Calculated properties

NiO in P3m1, No. 156; PBEsol+SOC; electronic density of states near the Fermi level (within about 0.2 eV): 0.966 states/eV per atom; largest local spin magnetic moment μ_spin: 1.408 Bohr magnetons; maximum absolute site-resolved orbital moment m_orb: 0.115 Bohr magnetons; vs lab value: NiO (Fm-3m): ordered moment 1.81 μB (single crystal, for Ni, spin moment gS, neutron diffraction)
CdSr₂Si in Amm2, No. 38, on the lattice of Sr2InSi; LDA; electronic density of states near the Fermi level (within about 0.2 eV): 0.742 states/eV per atom; Fermi-surface average of v_F: 2.059 10⁵ m/s
NiMn₂Cr in P4/mmm, No. 123, +0.75% uniaxial strain along [100]; LDA (remark: doubtful); electronic density of states near the Fermi level (within about 0.2 eV): 1.105 states/eV per atom; Fermi-surface average of v_F: 1.938 10⁵ m/s; spin polarisation of the electronic states near the Fermi level: -15.41 %; largest local spin magnetic moment μ_spin: 2.807 Bohr magnetons
L12-ordered Ni₃Au, on the lattice of AuCu3; r2SCAN+SOC; electronic density of states near the Fermi level (within about 0.2 eV): 1.432 states/eV per atom; largest local spin magnetic moment μ_spin: 0.734 Bohr magnetons; maximum absolute site-resolved orbital moment m_orb: 0.050 Bohr magnetons
Heusler SnRu₂Ti; LDA; electronic density of states near the Fermi level (within about 0.2 eV): 0.107 states/eV per atom
InZnSrGe₂ in Imm2, No. 44; optB88-vdW; electronic density of states near the Fermi level (within about 0.2 eV): 0.326 states/eV per atom
CuNiRuTa in Pmmm, No. 47; PBEsol; electronic density of states near the Fermi level (within about 0.2 eV): 0.237 states/eV per atom; Fermi-surface average of v_F: 3.674 10⁵ m/s; shear modulus (VRH average): 111.4 GPa; Hill Young's modulus E_H: 290.3 GPa; Poisson's ratio from the Hill-averaged bulk and shear moduli: 0.303; polycrystalline longitudinal elastic wave velocity v_l: 5.530 km s⁻¹
AuTa in Pmmn, No. 59; optB88-vdW; electronic density of states near the Fermi level (within about 0.2 eV): 0.472 states/eV per atom; Fermi-surface average of v_F: 4.376 10⁵ m/s
A7 Sb, +0.5% biaxial strain in the (11-20) plane; PBEsol+SOC (remark: doubtful: the k-mesh, or the interpolation on it, may be too coarse); electronic density of states near the Fermi level (within about 0.2 eV): 0.068 states/eV per atom
rocksalt InSe in Fm-3m, No. 225, +2% uniaxial strain along [001]; LDA; electronic density of states near the Fermi level (within about 0.2 eV): 0.470 states/eV per atom; Fermi-surface average of v_F: 8.739 10⁵ m/s; strain-induced change in total energy: 1.897 meV per atom; tension-positive uniaxial stress: 1.095 GPa
Ag₃PdLa₄ in P4/mmm, No. 123; WC; electronic density of states near the Fermi level (within about 0.2 eV): 1.090 states/eV per atom
PdPtFe₂ in P4/mmm, No. 123; r²SCAN; electronic density of states near the Fermi level (within about 0.2 eV): 0.608 states/eV per atom; Fermi-surface average of v_F: 4.747 10⁵ m/s; spin polarisation of the electronic states near the Fermi level: -60.75 %; largest local spin magnetic moment μ_spin: 3.281 Bohr magnetons
In₂CuCa in Cmcm, No. 63; PBEsol; electronic density of states near the Fermi level (within about 0.2 eV): 0.305 states/eV per atom
MoTaSi₂C₄ in P3m1, No. 156, at 4 GPa; LDA; electronic density of states near the Fermi level (within about 0.2 eV): 0.436 states/eV per atom
ε-TiO; LDA; electronic density of states near the Fermi level (within about 0.2 eV): 0.181 states/eV per atom
InPd₂Pt in P4/mmm, No. 123; LDA; electronic density of states near the Fermi level (within about 0.2 eV): 0.789 states/eV per atom; Fermi-surface average of v_F: 3.717 10⁵ m/s